Simulation summary

At the vdW-DF-C09 level, tetragonal ordered Mg0.5Hg0.5Se (P-4m2, no. 115) (remark: doubtful: it includes the strain energy of another functional's geometry) shows a mixing energy relative to MgSe and HgSe in the F-43m structure of 8.415 meV/atom.
According to PET-OMAD-S (machine-learned potential), tetragonal SnBaN2 (I-42d, no. 122) has a bulk modulus of 83 GPa.
At the PBEsol level, CdPb3Se3Te (R3m) shows a total (electronic + ionic) dielectric constant of 26.6.
At the HSE06 level, triclinic Cd2Mg4Te5Se (P1, no. 1) (remark: doubtful: it includes the strain energy of another functional's geometry) shows a mixing energy relative to Mg2CdTe3 and Mg2CdSe3 in the Cc structure of 12.21 meV/atom.